Computed values

AgGaSiSe$_{4}$ (I$\bar{4}$)
functional: r²SCAN
remark: without LO-TO splitting
highest zone-center phonon frequency: 408 cm-1

Mg$_{2}$SrS$_{3}$ (P$\bar{3}$m1)
functional: WC
remark: without LO-TO splitting
highest zone-center phonon frequency: 359 cm-1